First-principles data

compound & system & theory & remark & result \\
\hline
OH on the Rh(211) surface at a hexafluoroacetylacetonate precoverage of 1.7 nm⁻² & 1.78 nm² cell, hfac: hexafluoroacetylacetonate & optB88-vdW//rev-vdW-DF2 & the same calculation in rev-vdW-DF2 missed its lab check on clean surfaces; the layer has a lower arrangement that the search missed; the search may have missed a lower arrangement of the layer & formation energy (against H2O(g) and H2(g)) -0.65 eV \\
alpha-Al$_2$O$_3$ & vanadium incorporated on the Al sublattice, charge +1, spin 1/2, about C1 symmetry, nucleus: Al with 6 O at 1.84 to 1.98 Å, 3.55 Å from the atom with the most spin & PBEsol on HSE06 geometries & the isotropic part lacks core polarization & isotropic ²⁷Al hyperfine coupling a 12.2 MHz; axial ²⁷Al hyperfine coupling b (A∥ = a + 2b) 1.22 MHz \\
gaseous ScCl3(NMe3) & name: trichloro(trimethylamine)scandium & ωB97M-V//ωB97X-D3(BJ) & - & change in the cation's energy on relaxing from the neutral's geometry (the cation is in loosely held pieces) -1.52 eV \\
freestanding (100)-oriented antipolar Pbca Hf$_{0.5}$Zr$_{0.5}$O$_2$ thin film with a thickness of 6 cation layers & indexed on a 10.0 × 5.2 × 5.1 Å cell, Hf and Zr in alternate planes, with 1 HF taken up on each face per 27 Å² cell & PBEsol on r2SCAN+rVV10 geometries & not checked against measurements; sensitive to the arrangement of H & magnitude of the difference between its faces' vacuum levels 0.02 eV \\